Computed values

CaCo2Ga3 [Cmcm] was studied in r2SCAN, where its √⟨u²⟩ per Cartesian component for Ca at 298 K equals 0.110 angstrom, its √⟨u²⟩ per Cartesian component for Co at 298 K equals 0.077 angstrom and its √⟨u²⟩ per Cartesian component for Ga at 298 K equals 0.087 angstrom.
olivine-type Mg₂SiS₄ was studied in r2SCAN, where its ω_LO,max equals 594 cm^-1.
Within r2SCAN, half-Heusler ScPtSb [F-43m, #216] (remark: without LO-TO splitting) is found to have a highest phonon wavenumber at q = 0 (without LO–TO splitting) of 228 cm^-1.
Within r2SCAN, TaMnFeGe [F-43m, #216] is found to have a longitudinal piezoelectric e constant maximised over direction of 0.21 C m⁻², a max. longitudinal piezo coefficient d of 0.8 pC/N, a maximum shear piezoelectric coefficient d of 1.3 pC/N, an absolute value of the hydrostatic piezoelectric modulus d_h of 0.0 pC/N, a max. longitudinal piezo voltage constant g of 1.4 mV m/N and a maximum thickness-mode electromechanical coupling coefficient k_t² of 0.0 %.
Conduction electrons in baddeleyite-type TaON was studied in HSE06+SOC, where its Seebeck coefficient S at T = 600 K and doping concentration 1e+18 cm⁻³ equals -585 uV/K, its Seebeck coefficient S at T = 600 K and doping concentration 1e+19 cm⁻³ equals -389 uV/K, its Seebeck coefficient S at T = 600 K and doping concentration 1e+20 cm⁻³ equals -207 uV/K and its Seebeck coefficient S at T = 600 K and doping concentration 1e+21 cm⁻³ equals -100 uV/K.
CuAl₅S₈ thiospinel was studied in r2SCAN, where its average volume per atom equals 17.6 Å3/atom.
Within r2SCAN, Zn2SnS4 [I-42m] is found to have a static ε_r of 8.7.
Cu₂CdGeTe₂S₂ [Fmm2, #42] was studied in r²SCAN+SOC (remark: The undoped crystal's own electrons and holes change the coefficient by 10 μV/K or more up to 10¹⁸ per cm³ at 300 K, up to 10¹⁹ at 600 K and up to 10²⁰ at 900 K, and the second set's often at heavier doping and lower temperature too. Those values, of which some even have their sign reversed, hang on the gap, and on giving electrons and holes the same relaxation time. r2SCAN usually makes a gap too narrow. HSE06 gives these bands a gap of 0.72 eV), where its carrier concentration n = p in the undoped material at 300 K equals 1.3e+17 cm^-3, its carrier concentration n = p in the undoped material at 600 K equals 3.9e+18 cm^-3 and its carrier concentration n = p in the undoped material at 900 K equals 1.8e+19 cm^-3.
MnFeOTe [P2₁/m, #11] was studied in r2SCAN, where its vibrational Helmholtz free energy at 50 K equals 39 meV per atom, its vibrational Helmholtz free energy at 100 K equals 34 meV per atom, its vibrational Helmholtz free energy at 200 K equals 15 meV per atom, its vibrational Helmholtz free energy at 298 K equals -13 meV per atom, its vibrational Helmholtz free energy at 600 K equals -143 meV per atom and its vibrational Helmholtz free energy at 1000 K equals -372 meV per atom.
Holes in NaBa₄CuO₄(CO₃)₂ [I-42m, #121] was studied in HSE06+SOC, where its maximum power factor divided by relaxation time at 300 K equals 7.7 ×10¹⁰ W/(m K² s), its maximum power factor divided by relaxation time at 600 K equals 14 ×10¹⁰ W/(m K² s) and its maximum power factor divided by relaxation time at 900 K equals 21 ×10¹⁰ W/(m K² s).
Within r2SCAN, YGaTeO₆ [P-31c, #163] (at 600 K) is found to have a third- to second-order force ratio F_3/F_2 in percent at classical thermal displacements of 18, a percentage share of four-phonon interactions in the scattering of heat-conducting phonons of 5 and a percentage of lattice thermal conductivity from wave-like tunnelling of 10.
Within r²SCAN+U+rVV10, MnSn₂(BO₃)₂ [C2/m, #12] (at 300 K) is found to have a median speed of heat-carrying phonons along the highest-κ direction of 1.8 km s⁻¹ and a τ_median of heat carriers along the axis of largest κ of 12 ps.
Within r2SCAN, BaZnB2O5 [C2] is found to have a phonon frequency ω of the mode with the highest Raman intensity of 396 cm^-1, a Raman peak area percent (strongest line) of 16, a Raman scattering efficiency S of the strongest mode of 14 ×10⁻⁹ per cm per sr, a combined scattering efficiency of all Raman-active modes of 92 ×10⁻⁹ per cm per sr and an isotropic average of the electronic dielectric tensor of 2.88.
Conduction electrons in tetragonal Ruddlesden-Popper Sr₃Hf₂O₇ was studied in r²SCAN+SOC, where its Seebeck coefficient S at T = 900 K and doping concentration 1e+18 cm⁻³ equals -595 uV/K, its Seebeck coefficient S at T = 900 K and doping concentration 1e+19 cm⁻³ equals -398 uV/K, its Seebeck coefficient S at T = 900 K and doping concentration 1e+20 cm⁻³ equals -206 uV/K and its Seebeck coefficient S at T = 900 K and doping concentration 1e+21 cm⁻³ equals -81 uV/K.
Within r²SCAN+SOC, conduction electrons in Y₂O₂(O₂) [C2/m, #12] is found to have a Seebeck coefficient S at T = 900 K and doping concentration 1e+18 cm⁻³ of -813 uV/K, a Seebeck coefficient S at T = 900 K and doping concentration 1e+19 cm⁻³ of -615 uV/K, a Seebeck coefficient S at T = 900 K and doping concentration 1e+20 cm⁻³ of -417 uV/K and a Seebeck coefficient S at T = 900 K and doping concentration 1e+21 cm⁻³ of -226 uV/K.
Within r2SCAN, Ti₃Ni₄Bi₂Sb₂ [I-42m, #121] is found to have a maximum TSM electromechanical coupling k² of 1.5 %, a maximum e_31,f of a clamped film of 0.54 C m⁻² and a largest energy harvesting figure of merit e_31,f²/ε of 1.2 GPa.
Within r²SCAN+rVV10, ZrS₂ [R-3m, #166] (at 300 K) is found to have a median MFP of heat-carrying phonons of 55 nm, a thermal-conductivity-weighted median phonon group velocity of 3.6 km s⁻¹ and a τ_median of heat-conducting phonons of 13 ps.
Ho₂SiO₅ [P2₁/c, #14] (at 300 K) was studied in r2SCAN, where its single-grain lattice thermal conductivity κ_l (a axis, 100 nm grain) equals 1.8 W/m·K, its phonon thermal conductivity in the b direction inside one 100 nm grain equals 2.3 W/m·K and its c-axis κ_ph within one 100 nm crystallite equals 2.4 W/m·K.
Within r²SCAN+SOC, conduction electrons in RbPO₂F₂ [Pnma, #62] is found to have a Seebeck coefficient S at T = 900 K and doping concentration 1e+18 cm⁻³ of -557 uV/K, a Seebeck coefficient S at T = 900 K and doping concentration 1e+19 cm⁻³ of -360 uV/K and a Seebeck coefficient S at T = 900 K and doping concentration 1e+20 cm⁻³ of -175 uV/K.
Sr(OH)2·H2O [Pmc21] was studied in r²SCAN+rVV10 and r²SCAN, where its elastic modulus c11 equals 124 GPa, its elastic modulus c12 equals 39.0 GPa, its elastic modulus c13 equals 40.7 GPa, its elastic modulus c22 equals 74.3 GPa, its elastic modulus c23 equals 37.2 GPa and its elastic modulus c33 equals 67.0 GPa.
Bi₂Sn₂Te₅ [P-3m1, #164] was studied in r²SCAN+rVV10 (remark: may be too low, without LO-TO splitting), where its maximum phonon wavenumber equals 160 cm^-1.
Within HSE06, SrCrTeO₆ [P-31c, #163] is found to have an electronic contribution to the dielectric constant of 3.74, a refractive index (RI) of 1.93, an optical anisotropy Δn of 0.310, a below-gap reflectance of 0.101 and an α_el of 14.0 Å³ per formula unit.
Within r²SCAN+U and HSE06, brownmillerite-type Ca₂Fe₂O₅ is found to have a static ε_r of 16.5.
Ba₂TaN₃ [C2/c, #15] was studied in r2SCAN, where its average volume per atom equals 20.3 Å3/atom.
BaReH₉ [P6₃/mmc, #194] was studied in r2SCAN, where its √⟨u²⟩ per Cartesian component for Ba at 298 K equals 0.114 angstrom, its √⟨u²⟩ per Cartesian component for Re at 298 K equals 0.099 angstrom and its √⟨u²⟩ per Cartesian component for H at 298 K equals 0.195 angstrom.
Within HSE06, SrMgCo(PO₄)₂ [P-1, #2] is found to have an electronic contribution to the dielectric constant of 2.81, a refractive index (RI) of 1.68, an optical anisotropy Δn of 0.035, a below-gap reflectance of 0.064 and an α_el of 13.8 Å³ per formula unit.
Within r²SCAN+SOC, holes in weberite-type La3TaO7 [Cmcm] is found to have a Seebeck coefficient S at T = 900 K and doping concentration 1e+18 cm⁻³ of 770 uV/K, a Seebeck coefficient S at T = 900 K and doping concentration 1e+19 cm⁻³ of 571 uV/K, a Seebeck coefficient S at T = 900 K and doping concentration 1e+20 cm⁻³ of 373 uV/K and a Seebeck coefficient S at T = 900 K and doping concentration 1e+21 cm⁻³ of 179 uV/K.
Within r²SCAN+SOC, SrGa₂Te₄ [Cccm, #66] (remark: The undoped crystal's own electrons and holes change the coefficient by 10 μV/K or more up to 10¹⁸ per cm³ at 600 K and up to 10¹⁹ at 900 K, and the second set's often at heavier doping and lower temperature too. Those values, of which some even have their sign reversed, hang on the gap, and on giving electrons and holes the same relaxation time. r2SCAN usually makes a gap too narrow. HSE06 gives these bands a gap of 0.85 eV) is found to have a conductivity-to-relaxation-time ratio (undoped, a direction, 300 K) of 7.4e-05 ×10¹⁸ per Ω m s, a conductivity-to-relaxation-time ratio (undoped, a direction, 600 K) of 0.031 ×10¹⁸ per Ω m s, a conductivity-to-relaxation-time ratio (undoped, a direction, 900 K) of 0.30 ×10¹⁸ per Ω m s, a relaxation-time-normalized electrical conductivity of the undoped crystal parallel to the b axis at 300 K of 4.8e-05 ×10¹⁸ per Ω m s, a relaxation-time-normalized electrical conductivity of the undoped crystal parallel to the b axis at 600 K of 0.024 ×10¹⁸ per Ω m s and a relaxation-time-normalized electrical conductivity of the undoped crystal parallel to the b axis at 900 K of 0.24 ×10¹⁸ per Ω m s.
β-SiB₃ was studied in r2SCAN, where its Frohlich mass (hole) equals 0.83 m₀ and its Fröhlich effective mass for electrons equals 0.53 m₀.
Holes in GeSeS [Pmm2, #25] was studied in r²SCAN+SOC (remark: The undoped crystal's own electrons and holes change the coefficient by 10 μV/K or more up to 10¹⁸ per cm³ at 300 K, up to 10¹⁹ at 600 K and up to 10²⁰ at 900 K, and the second set's often at heavier doping and lower temperature too. Those values, of which some even have their sign reversed, hang on the gap, and on giving electrons and holes the same relaxation time. r2SCAN usually makes a gap too narrow. HSE06 gives these bands a gap of 0.92 eV), where its maximum power factor divided by relaxation time at 300 K equals 15 ×10¹⁰ W/(m K² s), its maximum power factor divided by relaxation time at 600 K equals 30 ×10¹⁰ W/(m K² s) and its maximum power factor divided by relaxation time at 900 K equals 45 ×10¹⁰ W/(m K² s).
Holes in LiBaBS₃ [P2₁/c, #14] was studied in r²SCAN+SOC, where its Seebeck coefficient S at T = 600 K and doping concentration 1e+18 cm⁻³ equals 641 uV/K, its Seebeck coefficient S at T = 600 K and doping concentration 1e+19 cm⁻³ equals 443 uV/K, its Seebeck coefficient S at T = 600 K and doping concentration 1e+20 cm⁻³ equals 249 uV/K and its Seebeck coefficient S at T = 600 K and doping concentration 1e+21 cm⁻³ equals 83 uV/K.
Within PBEsol+SOC, HfNi₂Si₂ [I4/mmm, #139] is found to have a relative increase in electrical resistivity with temperature at 300 K of 0.38 % per K, a specific electrical resistance at 77 K of 1.8 μΩ·cm, a ρ_wire (8 nm, 300 K, best of three axes) of 17 μΩ·cm, a current-weighted average electron MFP ⟨ℓ⟩ at 300 K of 8.7 nm, a Drude relaxation time at 300 K of 14 fs and an electronic heat conductivity λ_e at 300 K by the Wiedemann–Franz–Lorenz law of 61 W/m·K.